DFT results

| Formula | Symmetry | System | Method | Result |
|---|---|---|---|---|
| Al4NPAs2 | Pmm2 | C substituting for N, 1 in 4 | HSE06 hybrid DFT | electronic density of states near the Fermi level (within about 0.4 eV) 0.133 states/eV per atom |
| TaMoCo4Pt2 | Amm2, No. 38 | Pd-on-Co substitution (PdCo) (site 2 of 2), 1 of 16 replaced | r2SCAN meta-GGA | electronic density of states near the Fermi level (within about 0.4 eV) 0.569 states/eV per atom; spin polarization P close to the Fermi level 8.72 %; total spin magnetic moment of the cell 15.45 Bohr magnetons; highest spin moment of any atom 1.460 Bohr magnetons |
| Nb4CuSi | P4/mcc, No. 124 | Pt-on-Cu substitution (PtCu), 1 of 4 replaced | GGA-PBEsol | electronic density of states near the Fermi level (within about 0.4 eV) 0.862 states/eV per atom |
| BaZnIn6 | P4/mmm | - | r2SCAN-L | electronic density of states near the Fermi level (within about 0.4 eV) 0.311 states/eV per atom |
| BaRuIn3 | Pm-3m, No. 221 | - | MS-PBEl | electronic density of states near the Fermi level (within about 0.4 eV) 0.518 states/eV per atom |
| InSb2Te4 | - | 2D sheet | r2SCAN meta-GGA | electronic density of states near the Fermi level (within about 0.4 eV) 0.361 states/eV per atom |
| YCo2Si2 | I4/mmm, No. 139 | - | DFT-LDA | electronic density of states near the Fermi level (within about 0.4 eV) 0.644 states/eV per atom |
| TaPd | P4/nmm, No. 129 | Pb-on-Pd substitution (PbPd), 1 of 16 replaced | GGA-PBEsol | electronic density of states near the Fermi level (within about 0.4 eV) 0.686 states/eV per atom |